| compound | symmetry | system | functional | result |
|---|---|---|---|---|
| LuAuSSe | C2/m | - | N12-SX | calculated smallest direct gap 1.764 eV |
| ZnSiO3 | R-3c | - | HSE06 | calculated smallest direct gap 5.786 eV; hole mass (harmonic mean over directions) 2.129 m_e |
| ordered Hg0.5Zn0.5Se | Cm | +1.5% strain along [11-20], no Poisson relaxation | r2SCAN | calculated smallest direct gap 0.172 eV |
| LiCd2InSe4 | I-42m | +3% biaxial strain in the (001) plane | HSE06 | calculated smallest direct gap 1.971 eV; hole mass (harmonic mean over directions) 0.419 m_e; energy relative to the unstrained cell 5.763 meV/atom; mean in-plane stress, positive in tension 1.098 GPa |
| Rb2Ag2ZrSe4 | C222 | at p = 4 GPa | r2SCAN | calculated smallest direct gap 2.195 eV |
| BiAs2ScSe2Te4 | Pm | - | B3LYP | calculated smallest direct gap 1.129 eV |
| C6H11NO2 | Pna21 | at p = 4 GPa | rVV10 | calculated smallest direct gap 4.471 eV |
| HfZrGeO6 | I4mm | - | r2SCAN | calculated smallest direct gap 0.925 eV |